Computed values

Task: estimate the revM06 result for Bi3SbV4O16 (space group P2) (+1.6% biaxial strain in the (100) plane).
Answer: calculated direct gap E_g,dir 4.885 eV